First-principles data

With DFT (PBE), we obtain for SnSi4Ge5 (I-4m2, no. 119) (-2.4% (001) biaxial strain) a strain-induced change in total energy of 11.26 meV per atom and a ⟨σ_∥⟩ (tension positive) of -3.334 GPa. With SevenNet-0 (machine-learned potential), we obtain for Zn2EuPAs (P3m1, no. 156) (+2.4% [11-20]/[1-100] shear strain) a strain-induced change in total energy of 1.013 meV per atom and a shearing stress (τ) of 0.641 GPa. With DFT (PBEsol), we obtain for RuNiSi2 (P21) (-3% uniaxial strain along [001], other dimensions held) a strain-induced change in total energy of 13.85 meV per atom and a longitudinal stress in uniaxial tension (+) or compression (−) of -12.64 GPa. With PET-OMAD-S (machine-learned potential), we obtain for a 2D sheet of SnZrSe3Te (biaxial in-plane strain ε = -1.5%) a strain-induced change in total energy of 4.032 meV per atom and an avg. in-plane σ_2D (tension > 0) of -1.039 N/m.